First-principles data

When the F-43m phase of SiGe with V-for-Ge substitution at 6.25% of the Ge positions (doping level 1.5×10²¹ cm⁻³) (ordered alloy supercell, periodic charge-neutral doping, pristine r2SCAN lattice constants, SOC not included) is calculated with LAK on r2SCAN geometries (remark: not checked against measurements), the band center of the majority-spin V d impurity band in the conduction band relative to E_VBM is 1.51 eV, the low-energy edge of the majority-spin vanadium d level in the conduction band, referenced to the valence band top is 1.20 eV, the upper band edge of the majority-channel V d states in the conduction band relative to the VBM is 2.20 eV, the percent occupancy of the majority-spin V d resonant level in the conduction band is 0.0 % and the localization on V of the majority-spin V d level in the CB is 58 %.